DFT results

When Mg- and W-codoped o-HfO₂ (Pca2₁), Mg at 3.12% and W at 3.12% of the cation sublattice (fully relaxed Hf₃₀MgWO₆₄ supercell, one special quasi-random structure) is calculated with r2SCAN+rVV10, the mean Born effective charge on Mg atoms is 2.41 e, the mean Born effective charge on Hf atoms is 5.21 e, the mean Born effective charge on W atoms is 6.69 e and the mean Born effective charge on O atoms is -2.58 e.